formula  space group  case  functional  remark  surface energy [J/m2]
Au-Ag-In compound Au3Ag2In  P2/m, monoclinic  (001) slab, 6.4 Å thick film  PET-OMAD-S (machine-learned potential)  doubtful  0.88
Pb3SSeTe(100) surface  C2/m, monoclinic  13.0 Å thick film  optB86b-vdW  doubtful: it includes the strain energy of another functional's geometry  0.49